First-principles data

Mg3ZnO4 [P4/mmm], P substituting for O (site 3 of 3), under +1.6% of biaxial strain in the (001) plane, 1 in 16 by HSE03 -> calculated widest gap near the Fermi level 1.643 eV, calculated gap between filled and empty levels 0.227 eV, net spin moment of the cell 0.998 μB, largest spin moment on one atom 0.237 μB
BiInSe$_3$, In$_\text{Bi}^{0}$ defect in a sheet, 35 atoms per supercell by HSE06@PBE -> calculated widest gap near the Fermi level 1.779 eV, calculated gap between filled and empty levels 1.779 eV
ordered In$_{0.25}$Ga$_{0.75}$Se$_{0.75}$S$_{0.25}$ [P3m1], V$_\text{Se}^{0}$ defect (site 3 of 3), 32 atoms per supercell by PBE+D3(BJ) -> calculated widest gap near the Fermi level 0.361 eV, calculated gap between filled and empty levels 0.361 eV
CdO$_3$Zn$_2$ [P6$_3$mc], V$_\text{O}^{0}$ defect (next to 1 Cd and 3 Zn), 36 atoms per supercell by HSE06@PBE -> calculated widest gap near the Fermi level 1.234 eV, calculated gap between filled and empty levels 1.234 eV
orthorhombic LaO$_4$Ta, P$_\text{O}$ defect (site 3 of 4), 1 in every 16 substituted by PBE0@PBE (remark: doubtful) -> calculated widest gap near the Fermi level 2.212 eV
ZnH2O2, neutral O vacancy in a sheet, 35-atom cell by HSE06@PBE -> calculated widest gap near the Fermi level 3.913 eV, calculated gap between filled and empty levels 3.913 eV
hawleyite (CdS), H$_\text{i}^{0}$ defect, 32 atoms per supercell by DFT-PBE -> calculated widest gap near the Fermi level 1.102 eV, calculated gap between filled and empty levels 0.000 eV; vs observed: undoped CdS (sphalerite, F-43m): band gap = 2.42 eV (298 K)
Si3Se2O4 [C2] by DFT-PBE -> calculated widest gap near the Fermi level 2.509 eV, calculated gap between filled and empty levels 2.509 eV